r²SCAN gives O interstitial defect in amorphous InGaZnO4, cooling rate = 270 K/ps (charge -2, as an oxide ion, with O bonded to Ga at 1.85 Å, Ga at 2.00 Å, Ga at 2.07 Å, In at 2.34 Å) (remark: a learned potential made the glass) an ω_max of the defect (harmonic, host fixed) of 646 cm-1 and a net Bader charge of that oxygen atom of -1.34 e.